Calculated properties

IrPbBi3Br2 (space group C2/m, monoclinic) by DFT-PBE → formation energy -0.36 eV per atom
MnFe2B (space group Pnma, orthorhombic) by DFT-r2SCAN → formation energy -0.18 eV per atom
K13Fe4O17 (space group P-1, triclinic) by r2SCAN+U → formation energy -1.49 eV per atom
Li2Fe3OsO8 (space group Cc, monoclinic) by r2SCAN+U → formation energy -1.69 eV per atom